Compound	Space group	Theory	Density [g/cm³]	Energy above competing phases [meV/atom]	Cohesive energy [eV/atom]
rhombohedral Mo1 O6 V3	R32	r²SCAN	5.59	34	6.10